Simulation summary

tetragonal RhIn2 (space group P4/mmm)
functional: r2SCAN meta-GGA
crystal density: 8.71 g/cm3
cohesive energy: 3.84 eV atom⁻¹
electronic density of states at the Fermi level N(EF): 0.455 per eV per atom